Simulation summary

compound  space group  method  result
triclinic CuC2O2N2H10Cl2  P-1, No. 2  r2SCAN+rVV10  mean Bader charge (N) -0.59 e; mean Bader charge (H) 0.21 e; mean Bader charge (Cu) 1.05 e; mean Bader charge (C) 0.40 e; mean Bader charge (O) -0.75 e; mean Bader charge (Cl) -0.65 e
tetragonal Sr2AcAlO5  I4/mcm, No. 140  DFT-r2SCAN  mean Bader charge (Sr) 1.56 e; mean Bader charge (Al) 2.53 e; mean Bader charge (Ac) 2.27 e; mean Bader charge (O) -1.58 e
Ta2Nb5Mo4  C2/m  DFT-r2SCAN  mean Bader charge (Ta) 0.39 e; mean Bader charge (Nb) 0.35 e; mean Bader charge (Mo) -0.63 e
Y3ZrAg2  P4/mmm  DFT-r2SCAN  mean Bader charge (Y) 1.38 e; mean Bader charge (Zr) -0.98 e; mean Bader charge (Ag) -1.58 e
rhombohedral Li3CoGa3O8  R-3m, No. 166  r2SCAN+U  mean Bader charge (Li) 0.91 e; mean Bader charge (Co) 1.65 e; mean Bader charge (Ga) 1.97 e; mean Bader charge (O) -1.29 e
K3Al2As3  P21/m  r2SCAN+rVV10  mean Bader charge (K) 0.77 e; mean Bader charge (Al) 2.00 e; mean Bader charge (As) -2.11 e
orthorhombic Fr2PtBi2  Cmcm, No. 63  r2SCAN+rVV10  mean Bader charge (Fr) 0.70 e; mean Bader charge (Pt) -0.85 e; mean Bader charge (Bi) -0.27 e
LaAg2As2  I4/mmm  DFT-r2SCAN  mean Bader charge (La) 1.64 e; mean Bader charge (Ag) 0.01 e; mean Bader charge (As) -0.83 e
tetragonal Ce2Sc2Si2O  I4/mmm, No. 139  DFT-r2SCAN  mean Bader charge (Ce) 1.27 e; mean Bader charge (Sc) 1.57 e; mean Bader charge (Si) -2.10 e; mean Bader charge (O) -1.48 e
cubic Rb2CaZnF6  Fm-3m, No. 225  DFT-r2SCAN  mean Bader charge (Rb) 0.90 e; mean Bader charge (Ca) 1.66 e; mean Bader charge (Zn) 1.51 e; mean Bader charge (F) -0.83 e
Sc3ZrPt12  P4/mmm  DFT-r2SCAN  mean Bader charge (Sc) 1.72 e; mean Bader charge (Zr) 1.95 e; mean Bader charge (Pt) -0.59 e
orthorhombic LaCoGa  Pnma, No. 62  DFT-r2SCAN  mean Bader charge (La) 1.19 e; mean Bader charge (Co) -0.60 e; mean Bader charge (Ga) -0.59 e